Simulation summary

baddeleyite-type HfO₂, Mo_Hf, charge +1, spin 1/2, about C1 symmetry, nucleus: O with 1 Mo at 2.05 Å and 3 Hf at 2.18 to 2.29 Å, 2.05 Å from the atom with the most spin
functional: DD-PBE0 on HSE06 geometries
¹⁷O A_iso: 0.73 MHz
oxygen-17 anisotropic hyperfine constant b, defined by A∥ = a + 2b: -3.74 MHz
C_Q(¹⁷O): -2.70 MHz
spin density integrated over the atom's Voronoi cell: 0.018 electrons

low quartz (SiO₂), nearest-neighbor Fᵢ–Al_Si pair, charge +1, spin 1/2, about C1 symmetry, nucleus: O with 1 Si at 1.62 Å and 1 Al at 1.69 Å, 2.63 Å from the atom with the most spin
functional: PBEsol on HSE06 geometries
remark: a lower, rearranged state exists; HSE06, which gave the structure, may spread the hole too far
¹⁷O A_iso: -6.76 MHz
oxygen-17 anisotropic hyperfine constant b, defined by A∥ = a + 2b: -33.8 MHz
C_Q(¹⁷O): 4.44 MHz
spin density integrated over the atom's Voronoi cell: 0.220 electrons